| compound | space group | case | method | remark | result |
|---|---|---|---|---|---|
| Al1 N1 | P63mc | periodically ordered alloy containing 1 Bi_N per 8 N lattice sites, wurtzite, charge-neutral Al8N7Bi supercell, space group P3m1, uniaxial tension along [0001], other stress components relaxed | PBEsol | - | tensile stress (true) at 1% extension 2.98 GPa; tensile stress (true) at 2.5% extension 7.25 GPa; tensile stress (true) at 5% extension 13.6 GPa; tensile stress (true) at 7.5% extension 18.5 GPa; tensile stress (true) at 8.8% extension 19.8 GPa; tensile stress (true) at 9.4% extension 20.3 GPa |
| Zn4SeS3 | P-43m | interstitial C, an ordered alloy | r2SCAN | - | Bader charge on C for defect charge state q = +2 -0.96 e; Bader charge on C for defect charge state q = +1 -0.95 e; Bader charge on C for defect charge state q = 0 -0.79 e; Bader charge on C for defect charge state q = -1 -0.84 e |
| edge-site Si(OH)F-Si bond of a Si10 cluster model of H-terminated Si(100), oxidized in water by a CH3CO3H + HF mixture | - | +3 explicit H2O, [preassociated etchant] = 1 M, stepwise oxidation | PBE0-D3(BJ)/SMD//B3LYP-D4 | this method missed its lab check; in ωB97M-V/SMD it lies below a neighboring minimum, so is no barrier from that side | Gibbs free energy of the first transition state (Si-O bond formation and H transfer) relative to the separated reactants at 25 °C 47.2 kJ/mol; Gibbs free energy of the second transition state (H transfer) relative to the separated reactants at 25 °C 42.0 kJ/mol |
| clean Rh(111) | - | band of the skeletal bend at CH bonded to two C and Rh (mixed with the skeletal bend at Rh bonded to two C and 9 Rh; the highest in wavenumber of 3 such; one mode per cell) at the reacting site before the step C5H5* + H* → CpH (earlier: CpH dissociates at a bond to H), supercell cross-section 1.0 nm² | PBEsol | such values missed their lab check in r2SCAN+rVV10 | harmonic vibrational frequency 740 cm-1 |
| wurtzite GaN | P63mc | Al on Ga's site next to interstitial N, in its lowest form at each charge | r2SCAN | not checked against measurements | relaxation volume at charge -1, Fermi level at the top of the valence band 9.3 Å³; relaxation volume of the defect with charge -1, electron chemical potential at the CBM 3.6 Å³; change in formation energy per unit tensile biaxial strain in the (001) plane for charge state -1 with the Fermi level at the valence band maximum -233 meV/%; strain sensitivity of the defect formation energy under [100] uniaxial tensile stress, signed minimum over orientations (q = -1, Fermi level at VBM) -116 meV/%; formation energy change per unit tensile strain under [100] uniaxial stress, highest value over orientations, q = -1, E_F at the valence band maximum -23 meV/% |
| θ-Al2O3 | - | nearest-neighbor Hf_Al–H_i pair, charge -2, Cs symmetry, local vibrational mode: the 3rd highest of 3 | HSE06 at r²SCAN's lattice | - | harmonic mode frequency ω (100-site supercell, Brillouin zone sampled at one point) 1294 cm-1 |
| amorphous phase of In-Ga-Zn-O with 4:1:1 cation stoichiometry | - | 102 O atoms, defect-free, melt-quenched sample 6 | r2SCAN | such values missed their lab check; a learned potential made the glass | mean absolute ¹⁷O quadrupolar coupling constant C_Q over all sites 3.29 MHz; site-averaged magnitude of the ¹⁷O NMR quadrupolar coupling C_Q (39 sites with 3 metal atoms in the first coordination shell) 4.58 MHz; site-averaged magnitude of the ¹⁷O NMR quadrupolar coupling C_Q (60 sites with 4 metal atoms in the first coordination shell) 2.52 MHz; site-averaged magnitude of the ¹⁷O NMR quadrupolar coupling C_Q (3 sites with 5 metal atoms in the first coordination shell) 1.94 MHz |
| oxidation of the Si–H bond in the SiGe cluster model Si(GeH3)3–H by H2SO5 in aqueous solution | - | 3 more explicit waters, c(etchant) = 1 mol/L, etchant preassembled, oxidation in one step | PBE0-D3(BJ)/SMD//B3LYP-D4 | this method missed its lab check | Gibbs free energy of the reactant complex relative to the separated reactants at 25 °C 29.8 kJ/mol; free energy barrier from the separated reactants at 25 °C for forming Si–O and H–O bonds and breaking Si–H and O–O bonds with transfer of 2 H 103.2 kJ/mol; relative free energy of the product complex (PC) at 25 °C, with the sum of the isolated reactants set to zero -395.3 kJ/mol |
| β-Si3N4(0001) with 6.0 NH2/nm² and 6.0 NH/nm² | - | gain peak (mostly the scissor of NH2 bonded to Si) in the infrared difference spectrum (after less before, reacting groups only, field normal to the surface, 20 cm-1 line width) of the step N-H* + Ru(EtCp)(dmpd) → N-Ru(EtCp)* + Hdmpd (dmpd = 2,4-dimethylpentadienyl), supercell cross-section 1.5 nm² | r²SCAN+rVV10 | not checked against measurements; the product may have lower forms | IR intensity gain per cell, expressed as a single line of equal peak height 9.3 km/mol |
| CH2C(CH2)NCHCHN adsorbed on Al-terminated NiAl(100) | - | - | r²SCAN+rVV10//rev-vdW-DF2 | the same calculation in rev-vdW-DF2 missed its lab check | formation energy (gas-phase references: CH4, NH3, H2) 3.81 eV |
| amorphous WO3 | - | reaction W-O + HF → W-F + H-O of one molecule with one W-O bond, at one 1.71 Å bond picked for a low transition state, with the attacked W bonded to 5 O, and the leaving O to 1 W | r²SCAN on r²SCAN+rVV10 geometries | the same calculation in r2SCAN+rVV10 missed its lab check on reaction energies; a learned potential made the glass; other bonds change too; its cells are open ones, with large voids; the search is unsure in glasses with a metal; the attacked bond doesn't fully break | energy change on reaction, starting from the free gas and the gas-free glass (negative when favoured) -1.32 eV |
| clean W(110) | - | O atom (bonded to C and Si, and to W of the surface; one of 2 alike) of intact adsorbed Si(OEt)4, adsorbed at a surface density of 0.88 × 10¹⁴ per cm² | PBEsol ΔSCF on r²SCAN+rVV10 geometries | its lab check passed, but had no case like this; partly dissociated, with a bond stretched by over 18%; at best metastable, as a reacted form is lower | E_B(O 1s) (E_F = 0, calibrated to one experimental line) 532.30 eV |
| 4H-SiC | P63mc | Ga on Si's site next to Ga on Si's site, in its lowest form at each charge | DD-r²SCAN | the pair may not be bound; not checked against measurements | ε(-2/-1) − E_v 1.24 eV; pressure coefficient of ε(-1/-2) − E_V 4 meV/GPa; ∂(E_CBM − ε(-1/-2))/∂P -1 meV/GPa |
| hydroxylated m-HfO2(001) at a bridging OH coverage of 7.6 nm⁻² | - | N atom (bonded to 2 C and Hf, and to Hf of the surface; one of 2 alike) of intact adsorbed Hf(NMe2)4, adsorbed at a surface density of 0.95 × 10¹⁴ per cm² | r²SCAN on r²SCAN+rVV10 geometries | at best metastable, as a reacted form is lower | ground-state Bader charge of N -1.25 e; N Bader charge (core-hole state, incl. hole charge) -1.19 e; increase in the adsorbate's Bader electron population with the core hole (an overestimate of the charge transfer) 0.20; range of initial-state N 1s core-level shifts among like atoms (max − min) 0.11 eV |
| clean Pt(111) | - | ordered monolayer of the thiol C2H6S (R-SH → RS* + ½ H2, R = ethyl) | optB88-vdW on rev-vdW-DF2 geometries | this kind of calculation missed its lab check | SAM packing density with the lowest energy per adsorbate (3.75 vs 4.28 vs 5) 3.75 molecules/nm² |
| amorphous In-Ga-Zn oxide (In:Ga:Zn = 5:1:6) | - | O atom (bonded to 1 In, 1 Ga and 1 Zn; 2.90 Å from the defect) at an O vacancy holding one H (charge -1; as H on metal; the missing O was bonded to 2 In and 1 Ga; nearest metals Ga at 1.6 Å, In at 1.7 Å, In at 2.4 Å, Zn at 3.3 Å and Zn at 3.7 Å) | HSE06 on r²SCAN geometries | such values missed their lab check; a learned potential made the glass; it may ionize in a larger cell; metals trap two of the electrons, and in HSE06 such forms are almost never as stable as charge +1 | C_Q(¹⁷O) 4.93 MHz |
| zinc-blende ZnS(110), with one H2S for each top Zn, a third of them split into SH and H | - | surface S atom (bonded to 2 H; donating an H bond to S; 1.6 Å above the adsorbate-free surface's top heavy atom) beside reacted aniline (bonded to the surface, from which H2S came loose), coverage 0.82 per nm² | HSE06 ΔSCF on r²SCAN+rVV10 geometries | its lab check passed, but had no case like this; the surface is metastable, as it has a lower form; other products may be lower | S 2p3/2 binding energy (referenced to the vacuum level of the adsorbate-free surface, calibrated to one measured line) 168.27 eV; S 2p3/2 chemical shift referenced to the substrate's own S 2p3/2 line 1.90 eV |
| zircon-type HfSiO4 | - | nearest-neighbor F_O–Si_Hf pair, charge 0, spin 1/2, about C1 symmetry, nucleus: O with 2 Si at 1.66 to 1.70 Å and 1 Hf at 2.30 Å, 1.7 Å from the atom with the most spin | DD-PBE0 on HSE06 geometries | - | ¹⁷O A_iso -55.9 MHz; ¹⁷O anisotropic HFCC A_aniso (A∥ = A_iso + 2A_aniso) -7.31 MHz; ¹⁷O quadrupole coupling constant -5.00 MHz; atomic spin population (Voronoi partitioning) 0.043 electrons |
| bixbyite In2O3 | - | As_O, net spin moment: 1 μB for charge +4, 0 μB for charge +3 | DD-r²SCAN | it has rearranged away from the named sites; one charge is never the lowest (negative U) | ε(+3/+4) − E_v 1.93 eV; E_c − ε(+3/+4) 1.59 eV |
| hydroxylated m-ZrO2(001) at a bridging OH coverage of 7.5 nm⁻² | - | N atom (in C8H24N4Ta; bonded to 2 C and Ta, and to Zr of the surface; one of 2 alike) of the adsorbed product of the step O-H* + Ta(NMe2)5 → O-Ta(NMe2)4* + HNMe2, adsorbed at a surface density of 0.93 × 10¹⁴ per cm² | r²SCAN ΔSCF on r²SCAN+rVV10 geometries | not checked against measurements; the product may have lower forms | N 1s BE shift, ref. N bonded to 2 C and Ta in gaseous Ta(NMe2)5, averaged over 5 such atoms -0.26 eV; initial-state part of the N 1s shift relative to N bonded to 2 C and Ta in gaseous Ta(NMe2)5, a mean over 5 such atoms 0.82 eV; screening contribution to the N 1s binding-energy shift relative to N bonded to 2 C and Ta in pentakis(dimethylamido)tantalum vapour, averaged over 5 such atoms -1.08 eV |
| NH2/OH/NH-terminated a-Si2N2O (1.7, 3.4 and 3.4 groups/nm², respectively) | - | etch step (*O)SiF3 + H2O(g) → *OH + SiF3(OH)(g) (H2O breaking the last Si-O back bond; once the site has reacted with 2 HF; the site also has a dative bond to *NH2), at the Si (initially F 1.64/1.64/1.67 Å, N 1.74 Å, O 1.77 Å) where the 1.77 Å bond breaks, 1.18 nm² cell area | r²SCAN+rVV10 | this method missed its lab check on barriers; a higher saddle may lie on the way; its edge-sharing tetrahedra may be unusually reactive; one patch of a glass that a learned potential made; one site of one small amorphous model; other bonds change too; the reference surface relaxed to a lower form; the surface is metastable, as it has a lower form | activation energy from the adsorbed state 1.66 eV; ΔE_TS vs. isolated reactants 1.08 eV; activation barrier in the backward direction from an intermediate 1.80 eV |
| the reaction CH3CHCHC(CH3)O* → CH3CCHC(CH3)O* + H* on Al/Cu-terminated θ-CuAl2(101) | - | - | rev-vdW-DF2 | not checked against measurements; the surface itself rearranges | reaction energy for separately adsorbed reactants and products 0.38 eV |
| Hf1 O4 Zr1 | Pc | nearest-neighbor C_O–Y_Hf pair, +1 charge state, polar o-phase, Hf and Zr ordered on alternate (001) planes, O site with O–Zr = 2.04–2.16 Å (×2) and O–Hf = 2.13 Å (×1) | r2SCAN | such values missed their lab check, which had only other elements | Zr 3d binding energy shift relative to defect-free bulk in the initial-state approximation (single atom 2.4 Å from the defect centre) -0.78 eV; Zr 3d binding energy shift relative to defect-free bulk in the initial-state approximation (single atom 2.5 Å from the defect centre) -0.36 eV; Hf 4f binding energy shift relative to defect-free bulk in the initial-state approximation (single atom 3.7 Å from the defect centre) 0.35 eV; Hf 4f binding energy shift relative to defect-free bulk in the initial-state approximation (single atom 4.6 Å from the defect centre) 0.35 eV |
| porous organosilicate glass (SiCOH) with two methyl groups to three Si (modelled as Si27C18O45H54) | - | reaction Si-O + H2S → Si-SH + H-O of one molecule with one Si-O bond, at one 1.61 Å bond picked for a low transition state, with the attacked Si bonded to 4 O, and the leaving O to 2 Si at an angle of 146° to the bond | r²SCAN+rVV10 | the glass is a bond-switching model | zero-point energy correction to the pre-reaction complex energy (relative to the free gas and the empty glass) 0.04 eV; ΔZPE of reaction (vs. free molecule + bare glass) 0.13 eV |
| interstitial H near the interface of amorphous Al2O3 on bixbyite In2O3(001) | - | 2.6 Å into the bixbyite In2O3 from interface 2, bonded to 1 O at charge +1, bonded to 1 Al + 1 In at charge -1 | HSE06 | one site in one model; one charge is only metastable; this method missed its lab check | +1/0 transition level above the VBM of bixbyite In2O3 5.40 eV; transition level below conduction band of bixbyite In2O3 (+1/0) -2.80 eV; ε(+1/0) − E_VBM, a-Al2O3 4.96 eV; separation between the amorphous Al2O3 conduction-band edge and the +1/0 trap level, E_C − E_t 0.47 eV |
| α-cristobalite SiO2(101) with 4.9 single silanols per nm² | - | band of the Si-O stretch of OH bonded to Si (mixed with the bend of OH bonded to Si; motion of the slab's own bonds; 5 modes per cell) at the reacting site before the step Y-O-H* + HfCl4 → Y-O-HfCl3* + HCl (earlier: YCp3 binds at O-H and loses Cp as CpH, then H2O replaces the grafted group's Cp with OH, releasing CpH (twice)), 1.6 nm² cell | r²SCAN+rVV10 | one OH had gained or lost an atom beforehand, which the equation doesn't show; noisy force constants | Cartesian force constant of the bonded pair projected onto the bond axis 26.2 eV/Å²; relative contribution of the named vibration to the band 49 % |
| gaseous GeMe3(OCH2CF3) | - | name: trimethyl(2,2,2-trifluoroethoxy)germane | G0W0@ωB97X-D3(BJ)//ωB97X-D3(BJ) | not checked against measurements | negative of the energy of occupied level 16 relative to vacuum, counted from the highest, degenerate levels grouped 20.1 eV; negative of the energy of occupied level 17 relative to vacuum, counted from the highest, degenerate levels grouped 22.1 eV; negative of the energy of occupied level 18 relative to vacuum, counted from the highest, degenerate levels grouped 22.4 eV; negative of the energy of occupied level 19 relative to vacuum, counted from the highest, degenerate levels grouped 23.3 eV; negative of the energy of occupied level 20 relative to vacuum, counted from the highest, degenerate levels grouped 24.6 eV; negative of the energy of occupied level 21 relative to vacuum, counted from the highest, degenerate levels grouped 31.0 eV |
| dimerized Si(100)-(2×1) slab with one Si–NH2 and one Si–H bond per dimer (all Si–NH2 on the same side of the row) | - | band of the Si-N stretch of NH bonded to Hf and Si (one mode per cell) at the reacting site after the step N-H* + Hf(NEtMe)4 → N-Hf(NEtMe)3* + HNEtMe, supercell cross-section 1.2 nm² | r²SCAN+rVV10 | the product may have lower forms | average length of the bonds undergoing the stretching vibration 1.721 angstrom; Cartesian force constant of the bonded pair projected onto the bond axis 20.3 eV/Å²; relative contribution of the named vibration to the band 72 % |
| hydrogen interstitial in low-density a-InGaZnO4 with a density of 4.75 g cm⁻³ | - | 168-atom cell, configuration 1 | HSE06 (relaxed in HSE06) + transition-state theory with r²SCAN prefactors | a learned potential made the glass; the activation energy is too high, to judge by measurements | base-10 logarithm of the defect diffusivity in cm²/s at 100 °C in the +1 charge state -15.6 |
| gas-phase silylation MoH2Cp2 + Si2Cl6 → MoH(SiCl3)Cp2 + SiHCl3 | - | - | PBE0-D3(BJ)//ωB97X-D3(BJ) | not checked against measurements | 298 K reaction enthalpy -83.1 kJ/mol |
| interstitial Rh atom in a-SiOₓ (x = 1.5) | - | charge q = -1, E_F − E_VBM = E_g/2, mean of the per-cell minimum-energy sites | HSE06 on r²SCAN geometries | not checked against measurements; the glass is a bond-switching model | E_sol (ref. free Rh atom) -3.06 eV |
| (Sc, Li)-codoped rock-salt MgO (2 Sc and 2 Li replacing Mg, 16 formula units) | - | stress-free C2/m cell, most stable atomic arrangement found | r²SCAN+rVV10 | not checked against measurements | CN_eff(Sc) 5.9; largest deviation of Sc from its ideal lattice site 0.11 angstrom; avg. bond distance for Li 2.151 angstrom; minimum bond length around Li 2.118 angstrom; CN_eff(Li) 5.9; largest deviation of Li from its ideal lattice site 0.06 angstrom |